I2 Li1 Na1 in Pmn21 | r²SCAN | maximum thickness-mode coupling k_t² for longitudinal bulk acoustic waves: 20.4 % | maximum longitudinal piezoelectric strain coefficient: 65.3 pC/N | maximum longitudinal piezoelectric stress coefficient: 0.57 C m⁻² | maximum piezoelectric voltage constant g33: 521.1 mV m/N | hydrostatic piezoelectric strain constant: 22.6 pC/N | maximum shear-mode piezoelectric charge coefficient: 67.9 pC/N
H1 Sn1 Y1 Zn1 in P3m1 | r²SCAN | average electron effective mass: 0.26 m_e
Ga1 Ir3 Si1 Y1 in C2/m | r²SCAN | mean atomic volume: 17 Å^3/atom
O4 S2 Zn2 in P21 | r²SCAN | ρ: 3.76 g cm⁻³ | formation energy with respect to competing phases: 57 meV atom⁻¹ | cohesive energy: 3.89 eV per atom
Cs1 La1 Te3 Zn1 in Cmcm | DD-r²SCANH with spin-orbit coupling | calculated bandgap energy: 2.5 eV [measured: band gap = 2.12 eV (orthorhombic, approximate)]
Ag3 C6 Ir1 N6 in P-31m | r²SCAN (remark: without LO-TO splitting) | highest Γ-point phonon frequency: 2281 cm⁻¹
C3 Mo2 Sc2 in C2/m | r²SCAN | mean atomic volume: 13 Å^3/atom
LiBiF4 in I41/a | DD-r²SCANH with spin-orbit coupling | difference between the lowest direct and fundamental band gaps (E_dir − Eg) in DD-r2SCANH: 0.26 eV